Simulation summary

Experiment gives undoped CuGaS2 (chalcopyrite, I-42d) a band gap of 2.43 eV (direct). We ran DFT-r2SCAN on C substituting for Ga in chalcopyrite CuGaS2 (I-42d) (10% C) (remark: doubtful: the cell's symmetry or starting geometry may have kept it from a lower structure) and found that its calculated largest E<sub>g</sub> near the Fermi energy is 0.736 eV and its calculated occupied-unoccupied gap is 0.000 eV. We ran DFT-HSE06 on a (110)-oriented surface of PdRb<sub>2</sub>Cl<sub>3</sub>I (Amm2, no. 38) (8.2 Å thick film) and found that its nearest-neighbor distance averaged over all atoms is 2.605 angstrom, its distance between the top and bottom atomic planes of the slab is 7.770 angstrom and its separation of the closest pair of atoms is 2.299 angstrom.